{"formula": "amorphous oxide with a metal composition of In:Ga:Zn = 1:1:2", "case": "Zn atom (bonded to 4 O; 3.70 Å from the defect) at an O vacancy (charge 0; the missing O was bonded to 2 In, 1 Ga and 1 Zn; nearest metals Ga at 1.6 Å, In at 1.9 Å, Zn at 2.3 Å, In at 2.7 Å and Ga at 3.0 Å)", "xc": "HSE06 on r2SCAN geometries", "remark": "such values missed their lab check; a learned potential made the glass; includes a lasting rearrangement of the glass", "quadrupole coupling C_Q of ⁶⁷Zn [MHz]": -15.8}
{"formula": "otherwise clean GaAs(001)-β2(2×4)", "case": "reaction C(CH3)3* → H* + CH2C(CH3)2(g) (β-hydride elimination; the group's β H atom goes to the As atom that bore the alkyl) at the two atoms of one dimer (As-C(CH3)3 and bare As), the dimer is a top one, 2.55 nm² cell", "xc": "r2SCAN+rVV10", "remark": "other bonds change too; the saddle covers only part of the step; the surface rearranged as it relaxed", "H-As distance at the transition state (a bond that the reaction forms) [Å]": 1.76, "C-H distance at the transition state (a bond that the reaction breaks) [Å]": 1.46, "As-C distance at the transition state (a bond that the reaction breaks, shorter of two) [Å]": 3.18, "As-C distance at the transition state (a bond that the reaction breaks, longer of two) [Å]": 3.79, "lower bound on the transition state's imaginary frequency [cm-1]": 976}
{"formula": "perovskite superlattice with CaTiO3 and CaHfO3 layered parallel to the (001) plane", "case": "1/1 stacking of cation planes, fully relaxed cell, P21 symmetry, pseudocubic setting a ≤ b", "xc": "PBEsol", "remark": "not checked against measurements; the cell is polar, so this may be a frozen ferroelectric's response", "ionic polarization from formal charges [μC/cm²]": 6.6}
{"formula": "gaseous Ru(acac)I(CO)2", "case": "acac: acetylacetonate", "xc": "ωB97X-D3(BJ)", "dipole moment [D]": 4.41}
{"formula": "interstitial O in amorphous In-Zn oxide (In:Zn = 1:1)", "case": "at a site where it rests at charge 0 as a peroxide ion, with O bonded to Zn at 1.96 Å, Zn at 2.09 Å, and O bonded to Zn at 2.06 Å, In at 2.13 Å", "xc": "DD-PBE0", "remark": "a learned potential made the glass; not checked against measurements, and a related check on crystals missed; one site in one model", "transition level below conduction band (0/-2) [eV]": 0.78, "transition level above valence band (0/-2) [eV]": 1.75}
{"formula": "inward diffusive transport of O at the mixed Ni–Si termination of NiSi(010)", "case": "cell axes with b < a < c, weakest-bound atom of 5.2 O/nm² adsorbed (3 per cell), the other adatoms kept on the surface, from the most stable surface site into the most stable site within the top 2.15 Å", "xc": "RPBE + harmonic transition-state theory on rescaled rev-vdW-DF2 geometries and vibrations", "remark": "not checked against measurements; a lower route may have been missed", "log10 of the rate constant in s⁻¹ (200 °C)": -11.9, "log10 of the rate constant in s⁻¹ (300 °C)": -7.5, "log10 of the rate constant in s⁻¹ (400 °C)": -4.5}
{"formula": "B1 magnesia", "case": "O-site F neighboring Mg-site Na, charge 0, atom: Na with 5 O at 2.19 to 2.21 Å and 1 F at 2.22 Å, part of the defect", "xc": "r2SCAN", "Bader charge of Na (ground state) [e]": 0.82}
{"formula": "the reaction H2* → 2 H* on Rh(211) precovered with 2.2 (Cp) per nm²", "case": "1.78 nm² cell", "xc": "r2SCAN+rVV10//rev-vdW-DF2", "remark": "the same calculation in rev-vdW-DF2 missed its lab check on clean surfaces' barriers; the layer rearranges into a higher form than its reference, and a lower one may exist; the slab's lower magnetic state isn't used; the clean surface's cell may differ in width", "energy of the transition state less that on the clean surface, both relative to the gas [eV]": 0.46}
{"formula": "amorphous oxide of Ga and Zn in the atomic ratio 5:1", "case": "O atom (neighbours Ga at 1.85 Å (which has 4 O), Ga at 1.90 Å (4 O), Ga at 1.94 Å (3 O); 2.88 Å from the defect) at an O vacancy (charge 0; the missing O was bonded to 2 Ga and 1 Zn; nearest metals Ga at 1.6 Å, Ga at 1.7 Å, Zn at 2.6 Å, Ga at 3.0 Å and Ga at 3.3 Å)", "xc": "LAK on r2SCAN geometries", "remark": "such values missed their lab check; a learned potential made the glass", "quadrupole coupling C_Q of ¹⁷O [MHz]": 5.14, "field-gradient asymmetry η": 0.46}
{"formula": "(101) face of α-cristobalite (SiO2) bearing 4.9 single silanols (≡Si–OH) per square nanometre", "case": "reaction Al-O-H* + SiH(NMe2)3 → Al-O-SiH(NMe2)2* + HNMe2 (next cycle's ligand exchange; following O-H* + AlMe3 → O-AlMe2* + CH4 and then O-AlMe2* + H2O → O-AlMe(OH)* + CH4 and then O-AlMe(OH)* + H2O → O-Al(OH)2* + CH4; the grafted Al is bonded to one O and one OH of the surface), periodic cell with a 1.63 nm² cross section", "xc": "r2SCAN+rVV10", "remark": "the saddle covers only part of the step; the starting surface has a lower form", "H-N distance at the transition state (a bond that the reaction forms) [Å]": 1.03, "Si-O distance at the transition state (a bond that the reaction forms) [Å]": 1.85, "H-O distance at the transition state (a bond that the reaction forms) [Å]": 1.16, "O-H distance at the transition state (a bond that the reaction breaks, shorter of two) [Å]": 1.27, "O-H distance at the transition state (a bond that the reaction breaks, longer of two) [Å]": 1.80, "Si-N distance at the transition state (a bond that the reaction breaks) [Å]": 1.96}
{"formula": "tantalum trialuminide", "sg": "No. 139", "case": "D0₂₂, shear on (001) in the [010] direction under P = 4 GPa, remaining stresses relaxed, stress and strain relative to the hydrostatic reference", "xc": "r2SCAN", "remark": "past the first instability in r2SCAN", "true shear stress (at 24.5% shear strain) [GPa]": 21.1, "true shear stress (at 28% shear strain) [GPa]": 21.8, "true shear stress (at 30% shear strain) [GPa]": 21.9, "true shear stress (at 31.5% shear strain) [GPa]": 21.9, "true shear stress (at 32.4% shear strain) [GPa]": 21.6, "true shear stress (at 33.2% shear strain) [GPa]": 20.6}
{"formula": "ordered In0.25Al0.75P", "sg": "No. 215", "case": "Al-site Cu, atomically ordered alloy", "xc": "r2SCAN", "remark": "this charge state isn't settled", "Bader charge of the Cu atom (defect charge +1) [e]": 0.38}
{"formula": "ligand-exchange pathway from SiHCl3 + BBr3 to SiHBrCl2 + BBr2Cl in the gas phase", "xc": "ωB97M-V//ωB97X-D3(BJ)", "remark": "not checked against measurements", "reaction enthalpy at 298 K [kJ/mol]": -4.9, "Gibbs energy of reaction at 100 °C and 1 bar [kJ/mol]": -11.8, "Gibbs energy of reaction at 200 °C and 1 bar [kJ/mol]": -13.6, "Gibbs energy of reaction at 300 °C and 1 bar [kJ/mol]": -15.5, "Gibbs energy of reaction at 400 °C and 1 bar [kJ/mol]": -17.3}
{"formula": "the gas-phase silylation RuCl4 + Si2Cl6 → Ru(SiCl3)Cl3 + SiCl4", "xc": "PW6B95-D3(BJ) on a saddle from the learned potential OrbMol-v2", "remark": "not checked against measurements; DFT didn't confirm this saddle; a ground state's spin is unsure", "transition-state electronic energy relative to the separated reactants (singlet path) [kJ/mol]": 78.7}
{"formula": "non-crystalline Hf0.5Zr0.5O2 layer over a non-crystalline SiO2 underlayer", "case": "Zr atom (bonded to 5 O at 2.01 to 2.33 Å and 1 Hf at 3.63 Å; 1.9 Å from the defect's centre; 3.7 Å into the amorphous Hf0.5Zr0.5O2 from the interface) at an O vacancy (charge 0; 2.7 Å into the amorphous Hf0.5Zr0.5O2 from the interface) in a stack", "xc": "PBEsol ΔSCF on HSE06 geometries", "remark": "atoms' shifts narrowly missed their lab check; one small model of the interface", "core-level Zr 3d binding-energy shift (relative to the same atom without the defect) [eV]": -0.96, "initial-state part of the Zr 3d shift (relative to the same atom without the defect) [eV]": -0.31, "final-state (screening) part of the Zr 3d shift (relative to the same atom without the defect) [eV]": -0.65}
{"formula": "bare Mo(110)", "case": "C atom (bonded to 3 H and C; one of 2 alike) of intact adsorbed SiMe3(NEt2), coverage 0.89 per nm²", "xc": "r2SCAN ΔSCF on r2SCAN+rVV10 geometries", "remark": "not checked against measurements; the hole is probably overscreened in this small cell; a charge-transfer final state, so the main line may lie higher", "core-level C 1s binding-energy shift (relative to C bonded to 3 H and C in gaseous SiMe3(NEt2), after adding the adsorbate-free surface's work function) [eV]": -0.01}
{"formula": "amorphous oxide of In and Zn in the atomic ratio 2:1", "case": "Zn atom (bonded to 4 O; 3.46 Å from the defect) at an O vacancy holding two H (charge 0; as two H on metals; the missing O was bonded to 4 In; nearest metals In at 2.1 Å, In at 2.3 Å, In at 2.4 Å, In at 2.8 Å and Zn at 3.7 Å)", "xc": "HSE06 on r2SCAN geometries", "remark": "such values missed their lab check; a learned potential made the glass", "quadrupole coupling C_Q of ⁶⁷Zn [MHz]": 19.5}
{"formula": "polar orthorhombic (Pca21) HfO2 with Ba on 3.12% of the cation sites and Mo on 3.12% of the cation sites", "case": "mechanically free, single SQS configuration Hf30BaMoO64, uniform polarization flip, spacer layers turn polar and polar layers turn into spacers", "xc": "HSE06 on r2SCAN+rVV10 geometries", "remark": "not checked against measurements; may be too low, as this method's own top may lie elsewhere", "switching barrier [meV per formula unit]": 36.2}
{"formula": "α-aluminium oxide", "sg": "No. 167", "case": "Al-site Ga neighboring Al-site Zn, charge 0, spin 1/2, about C1 symmetry, nucleus: O with 3 Al at 1.88 to 2.02 Å, with the most spin", "xc": "PBEsol on HSE06 geometries", "remark": "HSE06, which gave the structure, may spread the hole too far", "isotropic ¹⁷O hyperfine coupling a [MHz]": -20.2, "axial ¹⁷O hyperfine coupling b (A∥ = a + 2b) [MHz]": -60.3, "quadrupole coupling eQVzz/h of ¹⁷O [MHz]": -6.01, "net spin on the atom (in its Voronoi cell) [electrons]": 0.383}
{"formula": "ligand-exchange pathway from BBr2CH3 + Al(CH3)3 to BBr(CH3)2 + Al(CH3)2Br in the gas phase", "xc": "ωB97M-V//ωB97X-D3(BJ)", "remark": "not checked against measurements", "reaction enthalpy at 298 K [kJ/mol]": -109.3, "Gibbs energy of reaction at 100 °C and 1 bar [kJ/mol]": -112.2, "Gibbs energy of reaction at 200 °C and 1 bar [kJ/mol]": -113.1, "Gibbs energy of reaction at 300 °C and 1 bar [kJ/mol]": -113.9, "Gibbs energy of reaction at 400 °C and 1 bar [kJ/mol]": -114.8}
{"formula": "beta-trisilicon tetranitride", "sg": "No. 176", "case": "Si-site Bi, charge 0, spin 1/2, about Cs symmetry, nucleus: Bi with 4 N at 2.09 to 2.11 Å, part of the defect, 2.11 Å from the atom with the most spin", "xc": "DD-PBE0 on HSE06 geometries", "remark": "this charge is never the stable one", "net spin on the atom (in its Voronoi cell) [electrons]": 0.208}
{"formula": "gas-phase reaction MoO2(acac)2 + SiH(NH2)3 → MoH(O)2(acac) + Si(NH2)3(OC(CH3)(CHC(O)(CH3)))", "case": "second reactant: a molecular model of a hydride on nitride; surface modeled: silicon nitride; acac: acetylacetonate", "xc": "PW6B95-D3(BJ)//ωB97X-D3(BJ) (ωB97X-V for some structures)", "remark": "not checked against measurements; part of the path wasn't followed, so the barrier may be higher", "activation enthalpy at 298 K (from separated reactants, singlet path) [kJ/mol]": 100.3}
{"formula": "MgZnO2, Pmc2₁ phase, with 3.12% of O replaced by Cl (1.3 × 10^21 cm^-3)", "case": "ordered alloy, periodic array of neutral dopants, site beside 2 Mg and 2 Zn, at the undoped r2SCAN lattice, site symmetry m", "xc": "r2SCAN", "remark": "not checked against measurements; another form is close in energy, and other methods may prefer it", "change from spin-orbit coupling in the Fermi level's depth in the band (undoped host with as many electrons in rigid bands) [eV]": 0.000}
{"formula": "slab model of the orthorhombic Pca21 ZrO2 (011) surface (free-standing, 8 cation layers)", "case": "polar axis ∥ c, biaxial strain ε = -3%, uncapped", "xc": "r2SCAN+rVV10", "remark": "not checked against measurements; includes the effect of the field from its faces' net charge; it may have no barrier to the lower form; only metastable", "excess stress per face along the cell's 5.12 Å edge (positive if tensile) [N/m]": 0.61, "excess stress per face perpendicular to the cell's 5.12 Å edge (positive if tensile) [N/m]": 5.03, "magnitude of the shear excess stress per face along the cell's 5.12 Å edge [N/m]": 0.82}